r²SCAN predicts that B5C2N5 (No. 13) has a density of 2.17 g/cm³, an energy relative to competing phases of 61 meV per atom and a cohesive energy of the solid of 6.93 eV atom⁻¹.

r²SCAN predicts that CsPd9Sb4 (No. 140) (non-spin-polarized) has a density of 9.63 g/cm³, a cohesive energy of the solid of 3.78 eV atom⁻¹ and a DOS at the Fermi level of 0.584 per eV per atom.

r²SCAN predicts that Ba3Re2O9 (No. 166) has a density of 7.88 g/cm³, an energy relative to competing phases of -20 meV per atom, a cohesive energy of the solid of 5.85 eV atom⁻¹ and a DOS at the Fermi level of 0.21 per eV per atom.

r²SCAN predicts that CuHf3N3Se2 (R-3m) has a density of 9.83 g/cm³, an energy relative to competing phases of 43 meV per atom and a cohesive energy of the solid of 6.27 eV atom⁻¹.

r2SCAN+rVV10 gives CsTi6InSnBi4 (No. 160) a density of 7.20 g/cm³, an energy relative to competing phases of 87 meV per atom, a cohesive energy of the solid of 3.88 eV atom⁻¹ and a DOS at the Fermi level of 0.74 per eV per atom.

r2SCAN+rVV10 predicts that antiperovskite La3InO has a density of 7.01 g/cm³, an energy relative to competing phases of -75 meV per atom, a cohesive energy of the solid of 5.26 eV atom⁻¹ and a DOS at the Fermi level of 0.52 per eV per atom.

In the lab, GaTe (monoclinic, C2/m) shows a density of 5.44 g/cm³. r2SCAN+rVV10 predicts that GaTe (R3m) has a density of 5.40 g/cm³, an energy relative to competing phases of -83 meV per atom and a cohesive energy of the solid of 3.18 eV atom⁻¹.

Measurements on LaAlO3 (rhombohedral perovskite, R-3c) find a density of 6.51 g/cm³. r²SCAN gives LaAlO3 (No. 140) a density of 6.52 g/cm³, an energy relative to competing phases of -69 meV per atom and a cohesive energy of the solid of 6.83 eV atom⁻¹.

Experimentally, Ca3SiO5 (hexagonal, R3m) has a density of 3.224 g/cm³. r²SCAN gives Ca3SiO5 (No. 130) a density of 3.19 g/cm³, an energy relative to competing phases of 17 meV per atom and a cohesive energy of the solid of 6.08 eV atom⁻¹.

r²SCAN predicts that Hf3Sn2B3 (No. 187) has a density of 10.95 g/cm³, an energy relative to competing phases of 60 meV per atom, a cohesive energy of the solid of 6.22 eV atom⁻¹ and a DOS at the Fermi level of 0.18 per eV per atom.

r2SCAN+U gives Ba4Mn4(P2NO6)(P2O7)3 (No. 1) a density of 4.16 g/cm³.

r²SCAN predicts that InTi3N2 (No. 194) has a density of 6.25 g/cm³, an energy relative to competing phases of 19 meV per atom, a cohesive energy of the solid of 5.78 eV atom⁻¹ and a DOS at the Fermi level of 0.54 per eV per atom.